- TiZrBi2Br2, two-dimensional crystal: MACE-MPA-0 (machine-learned potential) E_form -0.6 eV atom⁻¹
- Ti2NbCN2 (space group Amm2, no. 38): DFT-PBEsol E_form -1.5 eV atom⁻¹
- ZrV2H4 (space group I4_1/a, no. 88): DFT-PBEsol (remark: doubtful: it includes the strain energy of another functional's geometry) E_form -0.5 eV atom⁻¹
- NbSn3Te8 (space group P-6m2, no. 187): PBE+D3(BJ) E_form -0.1 eV atom⁻¹
- MgIr2O4 (space group Fd-3m, no. 227): DFT (r2SCAN) E_form -1.2 eV atom⁻¹
- Cs2SnGeI6 (space group P4/m, no. 83): PET-OMat-S (machine-learned potential) E_form -1.0 eV atom⁻¹
- Ag2In (space group P63/mmc): DFT-PBEsol (remark: doubtful: it includes the strain energy of another functional's geometry) E_form 0.0 eV atom⁻¹
- ordered Sn0.5Ge0.5Te (space group R-3m, no. 166): DFT-PBEsol (remark: doubtful: it includes the strain energy of another functional's geometry) E_form -0.2 eV atom⁻¹
- Cu2ZnGeTe4 (space group I-42m): MS2 (remark: doubtful: it includes the strain energy of another functional's geometry) E_form -0.1 eV atom⁻¹
- MoWFe2Ga4Ge4 (space group I-42m, no. 121): MACE-MPA-0 (machine-learned potential) E_form 0.0 eV atom⁻¹
- ordered In0.5Ga0.5Se (space group R3m, no. 160): PBE+D3 E_form -0.6 eV atom⁻¹
- Nb4W2Co7 (space group R-3m): DFT-PBE E_form -0.1 eV atom⁻¹
- ordered Mg0.5Zn0.5Se (space group P3m1, no. 156): DFT-PBE E_form -1.0 eV atom⁻¹
- Ba4ICl7 (space group Pm): vdW-DF-cx E_form -2.9 eV atom⁻¹
- HfSnS4 (space group C2/m, no. 12): DFT-PBE (remark: doubtful: it includes the strain energy of another functional's geometry) E_form -0.9 eV atom⁻¹
- GaBAs2 (space group R3m): WC (remark: doubtful: it includes the strain energy of another functional's geometry) E_form 0.1 eV atom⁻¹
- W2VGe2Si4 (space group C2/m, no. 12): MS2 (remark: doubtful: it includes the strain energy of another functional's geometry) E_form -0.2 eV atom⁻¹
- ScFe7O12 (space group Cm, no. 8): PBE+U E_form -1.8 eV atom⁻¹
- rock-salt HfC (space group Fm-3m): DFT-PBEsol E_form -1.0 eV atom⁻¹ [experiment: formation enthalpy = -52.3 kcal/mol (298 K)]
- WMoS2Se2 (space group P3m1, no. 156): DFT-PBE (remark: doubtful: it includes the strain energy of another functional's geometry) E_form -0.7 eV atom⁻¹
- Ge3Ta5C5Sn3 (space group P3m1, no. 156): DFT (LDA) (remark: doubtful: it includes the strain energy of another functional's geometry) E_form 0.5 eV atom⁻¹
- MgHgW2O8 (space group P2): optB88-vdW (remark: doubtful: it includes the strain energy of another functional's geometry) E_form -2.3 eV atom⁻¹
- LiMnNbO4 (space group P4_322, no. 95): DFT (LDA) (remark: not the ground state; doubtful: it includes the strain energy of another functional's geometry) E_form -2.4 eV atom⁻¹
- wurtzite AlAs (space group P6_3mc, no. 186): r2SCAN+rVV10 E_form -0.6 eV atom⁻¹ [experiment: AlAs (F-43m): formation enthalpy = -28 kcal/mol, or -0.607 eV/atom]